Q: What does LC-ωPBE give for a Ge dangling bond (backed by two Ge and one O) near the interface of HfO2 on Ge(001) (0.4 Å into the Ge from interface 2, the lower (001) face of Ge against HfO2, total charge 0, reaction: among the atoms of Ge• + HF, a step that breaks Ge-O, O-Hf, O-Hf, O-Hf, Hf-O, Hf-O, Hf-O, O-Hf, O-Hf, O-Hf, O-H and Hf-F and forms Ge-F and Ge-H) (remark: one path at one site in one model; the start was held apart, and is no minimum; may include a change elsewhere in the stack; the path dips below its start; not checked against measurements)?
A: The energy of the initial state relative to the neutral dangling bond alone and HF in the gas is -0.60 eV.

Task: estimate the DFT-HSE06 result for an In dangling bond (back-bonded to two As and one O) near the HfO2/In-terminated InAs(001) interface (0.3 Å into the InAs from interface 1, the upper cation-terminated (001) face of InAs against HfO2, total charge 0, reaction: among the atoms of In• + HF, a step that breaks As-In and F-H and forms As-H) (remark: one path at one site in one model; the start was held apart, and is no minimum; the path dips below its start; not checked against measurements).
Answer: energy of the initial state relative to the neutral dangling bond alone and HF in the gas 0.09 eV